We ran r2SCAN+rVV10 on an isolated slab with 8 metal-atom layers built from bulk ferroelectric Pca21 ZrO2 in the (011) orientation (polarization along c, H2O adsorbed on both sides, 1 per side per 38 Å² surface cell) (remark: not checked against measurements) and found that its ΔE_bulk of the parent phase relative to the m-phase (P21/c) is 34.8 meV per cation.
We ran rev-vdW-DF2 on CH3CCH2 adsorbed on Mo/Si-terminated tetragonal MoSi2(110) and found that its shortest interfacial C–Si bond, adsorbate C to surface Si is 1.87 Å, its shortest interfacial C–Mo bond, adsorbate C to surface Mo is 2.31 Å, its shortest interfacial H–Mo bond, adsorbate H to surface Mo is 2.00 Å, its longest C-H bond length in the adsorbate is 1.19 Å and its d_max(C-C) within the adsorbate is 1.50 Å.
We ran LAK on r2SCAN geometries on an O atom (bonded to 2 In and 1 Ga; 2.60 Å from the defect) at an O vacancy holding two H (charge 0; as two H on metals; the missing O was bonded to 3 In and 1 Zn; nearest metals Zn at 1.9 Å, In at 2.2 Å, In at 2.2 Å, In at 2.3 Å and Ga at 3.1 Å) in a-InGaZnO4 cooled at a rate of 3 × 10¹² K/s (remark: such values missed their lab check; a learned potential made the glass) and found that its nuclear quadrupole coupling constant C_Q of ¹⁷O is 4.67 MHz.
When a N_Ga center in hexagonal GaN (charge -1, spin 1/2, about Cs symmetry, nucleus: N with 1 N at 1.46 Å and 3 Ga at 1.98 to 2.14 Å, 1.46 Å from the atom with the most spin, mean of 2 alike) is calculated with HSE06, the nitrogen-14 hyperfine interaction tensor eigenvalue closest to zero is -4.33 MHz, the ¹⁴N A-tensor eigenvalue of intermediate magnitude is -5.09 MHz, the A(¹⁴N) principal value (largest in magnitude) is 5.42 MHz and the core-polarization contribution to the ¹⁴N isotropic hyperfine coupling constant is -2.29 MHz.
When SiFCH3(ads) → SiCH3(ads) + F(ads) on Si-terminated NiSi2(111) is calculated with RPBE//rev-vdW-DF2, the intrinsic activation energy of the surface step, from the adsorbed reactant is 0.56 eV.
When a F_i center in PtAl2 in #225 (F2 partial pressure of 1 bar, provided no compound precipitates) is calculated with r²SCAN (remark: not checked against measurements; a lower, broken-up form of the interstitial isn't counted; beyond the dilute limit, so only a formal value), the log10 of the fluorine solubility (atoms per host atom) at 100 °C is 20.9, the log10 of the fluorine solubility (atoms per host atom) at 400 °C is 10.2 and the log10 of the fluorine solubility (atoms per host atom) at 800 °C is 5.2.
We ran ωB97M-V//r2SCAN+rVV10 on the reaction O-H* + Hf(OtBu)4 → O-Hf(OtBu)3* + tBuOH (Hf(OtBu)4 = tetrakis(tert-butoxo)hafnium) at a full inhibitor layer of butanethiol (bound by BuSH + OH* → C4H9S* + H2O; 3.3 per nm²), less one molecule per cell, on amorphous HfO2 with 6.7 OH per nm² (1.19 nm² cell) (remark: not checked against measurements; one patch of a glass that a learned potential made) and found that its ΔE_rxn (separated reactants → adsorbed products) is -1.42 eV.
When gaseous SiMeCl2⁻ (singlet, anion of: dichloro(methyl)silicon) is calculated with ωB97X-D3(BJ), the silicon–carbon distance is 1.921 Å, the Si(center)–Cl(ligand) distance is 2.217 Å, the C-Si-Cl bond angle is 95 deg and the Cl–Si–Cl valence angle is 98 deg.